SiC in P63/mmc; GFN1-xTB (tight binding); computed direct gap Eg,dir 4.147 eV [measured: SiC (cubic, F-43m): smallest direct gap 6.0 eV (300 K)]